First-principles data

## a-InGaZnO₄ model prepared by cooling at 270 K/ps, O atom (bonded to 1 In, 1 Ga and 1 Zn at 1.81 to 2.12 Å), defect-free, melt-quenched sample 2
LAK on r²SCAN geometries results
remark: such values missed their lab check; a learned potential made the glass
nuclear quadrupole coupling constant C_Q of ¹⁷O: 4.94 MHz

## a-InGaZnO (In:Ga:Zn = 1:4:1), O atom (bonded to 1 In and 2 Ga; 3.36 Å from the defect) at an O vacancy (charge 0; the missing O was bonded to 1 In and 2 Ga; nearest metals Ga at 1.6 Å, Ga at 1.7 Å, In at 2.0 Å, Ga at 3.0 Å and Ga at 3.3 Å)
r²SCAN results
remark: such values missed their lab check; a learned potential made the glass
nuclear quadrupole coupling constant C_Q of ¹⁷O: 4.09 MHz
asymmetry η_Q of the quadrupole coupling tensor: 0.37